Calculated properties

[r²SCAN] Si (space group Fd-3m), ordered alloy formed by replacing 1 out of every 16 Si atoms with Sb, electrically neutral F-43m cell of Si15Sb, tensile test along [111], fully relaxed apart from the imposed strain: min. Si-Si distance at max. stress (neighbors defined at zero strain) = 2.35 angstrom, largest separation of initially neighboring silicon atoms at the highest stress reached = 2.81 angstrom, shortest interatomic distance d(Si–Sb) at the highest stress for pairs that were neighbours before straining = 2.59 angstrom, length of the longest original Si–Sb bond at the stress maximum = 2.92 angstrom